First-principles data

- Mg5Ag4Zn (P4/mmm), (101) surface, 9.8 Å film: DFT-HSE06 electron work function 3.67 eV
- GeSbTe3 (No. 148), isolated sheet, 1-layer: rVV10 EA 4.51 eV
- Ni8Cu (No. 139): PET-OMat-S (machine-learned potential) bulk modulus B 199 GPa
- Fe3Ni5 (No. 65), Cu_Fe center (next to 4 Fe and 8 Ni), 1-in-12 replacement: PBEsol+DMFT largest long-lived d-shell local moment in the paramagnetic state 2.490 μ_B, largest instantaneous d-shell moment m_inst 2.720 μ_B
- Mg2Au9 (No. 12): SevenNet-0 (machine-learned potential) frequency of the lowest Γ-point optical mode (negative values denote imaginary frequencies) 36.13 1/cm
- Al4PAs3 (No. 121), Al_P⁰ center, cell size N_atoms = 64: DD-r²SCANH total spin magnetic moment of the cell 2 μ_B, maximum site-projected spin moment 0.216 μ_B
- YHOS (No. 11): DFT-r2SCAN bulk modulus B 75 GPa
- CaPtZnAl2 (I4mm), (100) surface, 6.2 Å film: DFT-HSE06 average DOS within approximately ±0.2 eV of the Fermi level 0.366 states/eV per atom
- NiCu (No. 12), (001) facet, film thickness 12.7 Å: DFT-r2SCAN (remark: doubtful) electron work function 4.53 eV
- Ga2AlPSb2 (No. 119), Sb_Ga⁰ center, 30-site supercell, all Δμ = 0 relative to the elemental phases: DFT (LDA) (remark: doubtful: it includes the strain energy of another functional's geometry) E_form 1.32 eV
- BaCa2Mg2In2 (No. 166), (11-20) facet, film thickness 7.6 Å: DFT-HSE06 electron work function 3.26 eV
- InGa2AsSb2 (No. 8): DFT-PBEsol bulk modulus B 54 GPa